{"formula": "stannite-type copper cadmium tin selenide", "xc": "DFT (r2SCAN)", "root-mean-square displacement of selenium along the c axis at 298 K [angstrom]": 0.109, "rms thermal displacement of Se atoms normal to the c axis at 298 K [angstrom]": 0.110}
{"formula": "ThB2O5", "sg": "C2/c", "xc": "DFT (r2SCAN)", "root-mean-square displacement of thorium atoms along a at 298 K [angstrom]": 0.068, "square root of the b-axis mean-square displacement of Th at 298 K [angstrom]": 0.075, "root-mean-square displacement of thorium along the c axis at 298 K [angstrom]": 0.078, "root-mean-square displacement of boron atoms along a at 298 K [angstrom]": 0.079, "square root of the b-axis mean-square displacement of B at 298 K [angstrom]": 0.100, "root-mean-square displacement of boron along the c axis at 298 K [angstrom]": 0.091}
{"formula": "Mn2AlCr3S8", "sg": "R-3m", "xc": "DFT (r2SCAN)", "root-mean-square displacement of manganese along the c axis at 298 K [angstrom]": 0.089, "rms thermal displacement of Mn atoms normal to the c axis at 298 K [angstrom]": 0.089, "root-mean-square displacement of aluminum along the c axis at 298 K [angstrom]": 0.080, "rms thermal displacement of Al atoms normal to the c axis at 298 K [angstrom]": 0.090, "root-mean-square displacement of chromium along the c axis at 298 K [angstrom]": 0.076, "rms thermal displacement of Cr atoms normal to the c axis at 298 K [angstrom]": 0.076}
{"formula": "tetragonal Zn2SiTe4", "sg": "I-42m", "xc": "r2SCAN+rVV10", "root-mean-square displacement of zinc along the c axis at 298 K [angstrom]": 0.124, "rms thermal displacement of Zn atoms normal to the c axis at 298 K [angstrom]": 0.122, "root-mean-square displacement of silicon along the c axis at 298 K [angstrom]": 0.096, "rms thermal displacement of Si atoms normal to the c axis at 298 K [angstrom]": 0.111, "root-mean-square displacement of tellurium along the c axis at 298 K [angstrom]": 0.111, "rms thermal displacement of Te atoms normal to the c axis at 298 K [angstrom]": 0.108}
{"formula": "orthorhombic K2PbCu(NO2)6 (potassium lead copper nitrite)", "sg": "Fmmm", "xc": "DFT (r2SCAN)", "root-mean-square displacement of oxygen atoms along a at 298 K [angstrom]": 0.167, "square root of the b-axis mean-square displacement of O at 298 K [angstrom]": 0.163, "root-mean-square displacement of oxygen along the c axis at 298 K [angstrom]": 0.182}
{"formula": "monoclinic Ca2InNbO6", "sg": "P21/c", "xc": "DFT (r2SCAN)", "root-mean-square displacement of niobium atoms along a at 298 K [angstrom]": 0.059, "square root of the b-axis mean-square displacement of Nb at 298 K [angstrom]": 0.057, "root-mean-square displacement of niobium along the c axis at 298 K [angstrom]": 0.058, "root-mean-square displacement of oxygen atoms along a at 298 K [angstrom]": 0.083, "square root of the b-axis mean-square displacement of O at 298 K [angstrom]": 0.083, "root-mean-square displacement of oxygen along the c axis at 298 K [angstrom]": 0.086}
{"formula": "HfCuSiAs", "sg": "P4/nmm", "xc": "DFT (r2SCAN)", "root-mean-square displacement of arsenic along the c axis at 298 K [angstrom]": 0.075, "rms thermal displacement of As atoms normal to the c axis at 298 K [angstrom]": 0.063}
{"formula": "tetragonal CrSnSbO6", "sg": "P42nm", "xc": "r2SCAN+U", "root-mean-square displacement of oxygen along the c axis at 298 K [angstrom]": 0.060, "rms thermal displacement of O atoms normal to the c axis at 298 K [angstrom]": 0.075}
{"formula": "tetragonal BaNd2ZnS5", "sg": "I4/mcm", "xc": "DFT (r2SCAN)", "root-mean-square displacement of barium along the c axis at 298 K [angstrom]": 0.112, "rms thermal displacement of Ba atoms normal to the c axis at 298 K [angstrom]": 0.108, "root-mean-square displacement of neodymium along the c axis at 298 K [angstrom]": 0.090, "rms thermal displacement of Nd atoms normal to the c axis at 298 K [angstrom]": 0.083, "root-mean-square displacement of zinc along the c axis at 298 K [angstrom]": 0.077, "rms thermal displacement of Zn atoms normal to the c axis at 298 K [angstrom]": 0.103}
{"formula": "Y5Ni2Bi", "sg": "I4/mcm", "xc": "DFT (r2SCAN)", "root-mean-square displacement of yttrium along the c axis at 298 K [angstrom]": 0.109, "rms thermal displacement of Y atoms normal to the c axis at 298 K [angstrom]": 0.130, "root-mean-square displacement of nickel along the c axis at 298 K [angstrom]": 0.109, "rms thermal displacement of Ni atoms normal to the c axis at 298 K [angstrom]": 0.124, "root-mean-square displacement of bismuth along the c axis at 298 K [angstrom]": 0.092, "rms thermal displacement of Bi atoms normal to the c axis at 298 K [angstrom]": 0.108}
{"formula": "monoclinic Dy2CuB8O16", "sg": "P21/c", "xc": "DFT (r2SCAN)", "root-mean-square displacement of dysprosium atoms along a at 298 K [angstrom]": 0.055, "square root of the b-axis mean-square displacement of Dy at 298 K [angstrom]": 0.072, "root-mean-square displacement of dysprosium along the c axis at 298 K [angstrom]": 0.072, "root-mean-square displacement of copper atoms along a at 298 K [angstrom]": 0.062, "square root of the b-axis mean-square displacement of Cu at 298 K [angstrom]": 0.064, "root-mean-square displacement of copper along the c axis at 298 K [angstrom]": 0.096}
{"formula": "α-lithium hexahydroaluminate", "xc": "DFT (r2SCAN)", "root-mean-square displacement of lithium along the c axis at 298 K [angstrom]": 0.135, "rms thermal displacement of Li atoms normal to the c axis at 298 K [angstrom]": 0.132, "root-mean-square displacement of aluminum along the c axis at 298 K [angstrom]": 0.096, "rms thermal displacement of Al atoms normal to the c axis at 298 K [angstrom]": 0.094, "root-mean-square displacement of hydrogen along the c axis at 298 K [angstrom]": 0.161, "rms thermal displacement of H atoms normal to the c axis at 298 K [angstrom]": 0.158}
{"formula": "orthorhombic Zr2O(PO4)2 (zirconium oxyphosphate)", "sg": "Cmce", "xc": "DFT (r2SCAN)", "root-mean-square displacement of zirconium atoms along a at 298 K [angstrom]": 0.062, "square root of the b-axis mean-square displacement of Zr at 298 K [angstrom]": 0.055, "root-mean-square displacement of zirconium along the c axis at 298 K [angstrom]": 0.060, "root-mean-square displacement of phosphorus atoms along a at 298 K [angstrom]": 0.065, "square root of the b-axis mean-square displacement of P at 298 K [angstrom]": 0.058, "root-mean-square displacement of phosphorus along the c axis at 298 K [angstrom]": 0.056}
{"formula": "orthorhombic ScNbIr2Bi2", "sg": "Pmn21", "xc": "DFT (r2SCAN)", "root-mean-square displacement of scandium atoms along a at 298 K [angstrom]": 0.071, "square root of the b-axis mean-square displacement of Sc at 298 K [angstrom]": 0.076, "root-mean-square displacement of scandium along the c axis at 298 K [angstrom]": 0.074, "root-mean-square displacement of niobium atoms along a at 298 K [angstrom]": 0.064, "square root of the b-axis mean-square displacement of Nb at 298 K [angstrom]": 0.062, "root-mean-square displacement of niobium along the c axis at 298 K [angstrom]": 0.061}
{"formula": "tetragonal YNi2B2C (yttrium nickel borocarbide)", "sg": "I4/mmm", "xc": "DFT (r2SCAN)", "root-mean-square displacement of carbon along the c axis at 298 K [angstrom]": 0.077, "rms thermal displacement of C atoms normal to the c axis at 298 K [angstrom]": 0.072}
{"formula": "orthorhombic PbBi2Nb2O9 (lead bismuth niobate)", "sg": "Cmc21", "xc": "DFT (r2SCAN)", "root-mean-square displacement of niobium atoms along a at 298 K [angstrom]": 0.081, "square root of the b-axis mean-square displacement of Nb at 298 K [angstrom]": 0.063, "root-mean-square displacement of niobium along the c axis at 298 K [angstrom]": 0.063, "root-mean-square displacement of oxygen atoms along a at 298 K [angstrom]": 0.102, "square root of the b-axis mean-square displacement of O at 298 K [angstrom]": 0.101, "root-mean-square displacement of oxygen along the c axis at 298 K [angstrom]": 0.095}